| crystal | symmetry | case | theory | remark | ionization potential [eV] |
|---|---|---|---|---|---|
| Sn$_2$Mg$_2$As$_3$ (11$\bar{2}$0) surface | R3m | 8.1 Å thick film | DFT-PBE | - | 4.31 |
| zinc-blende SiGe (110) surface | - | hydrogen-terminated film, 7.9 Å thick | PBE0@PBE | - | 5.26 |
| PdK$_2$O$_2$ (010) surface | Immm | 7.9 Å thick film | DFT-r2SCAN | - | 2.19 |
| chromium thiophosphate (CrPS$_4$) | - | 2D form | DFT-PBE | - | 5.74 |
| SrS | - | (001) film, about 9 Å thick | DFT-HSE06 | - | 5.09 |
| SrO | - | (001) film, about 13 Å thick, with Cd for the outermost Sr | DFT-PBEsol | - | 5.82 |
| Li$_2$Na$_2$TeSe (11$\bar{2}$0) surface | R3m | 4.7 Å thick film | PBEsol+D3(BJ) | - | 4.40 |
| In$_2$Sc$_2$YN$_5$ (010) surface | Immm | 7.0 Å thick film | DFT-PBEsol | - | 3.99 |
| MgSiN2 | P3m1 | (11-20) surface, 9.3 Å film | DFT-r2SCAN | - | 4.82 |
| In$_2$TeSe | Cm | 2D form, number of layers: 1 | r²SCAN+D3(BJ) | doubtful | 5.85 |
| In$_5$P$_3$As$_2$ (010) surface | Cm | 4.3 Å thick film | DFT-PBE | - | 5.28 |
| lithium thiophosphate (Li$_3$PS$_4$) | I$\bar{4}$2m | (100) slab, 8.3 Å thick film | PW91 | - | 5.80 |
| hafnium titanate (HfTiO$_4$) | Pc | (010) slab, 14.2 Å thick film | vdW-DF-cx | - | 7.61 |
| In2AlSb2As | P3m1 | (11-20) surface, 6.6 Å film | r²SCAN+rVV10 | - | 5.06 |
| Na2PtC2 | P-3m1 | (11-20) surface, 9.1 Å film | HSE06@PBE | - | 4.09 |
| Al$_2$InScN$_4$ (110) surface | Imma | 10.8 Å thick film | DFT-PBEsol | - | 4.37 |